Simulation summary

compound, system, functional, remark, ΔE_des of the etch product [eV]
"(0001) surface of fluorinated α-Al2O3, 15.3 F atoms/nm²", "reaction AlCl3* → Al vacancy + AlCl3(g) at a top Al atom (originally bonded to 3 O and 3 F), surface unit cell of 1.37 nm²", RPBE//r2SCAN+rVV10, not checked against measurements; a state may be metastable, -1.31
"a-HfO2 surface, F surface density 6.7 nm⁻²", "reaction HfBr4* → Hf vacancy + HfBr4(g) at a top Hf atom (originally bonded to 5 F and 1 O), surface unit cell of 1.19 nm²", r2SCAN+rVV10, "not checked against measurements; a state may be metastable; one patch of a glass that a learned potential made; the surface is metastable, as it has a lower form", 4.10
(01-12) surface of α-AlF3 at its pentacoordinate site, "reaction Al* + 3 F* → Al vacancy + AlF3(g) at a top Al atom (originally bonded to 5 F), surface unit cell of 1.92 nm²", HSE06-D3(BJ)//r2SCAN+rVV10, not checked against measurements, 5.23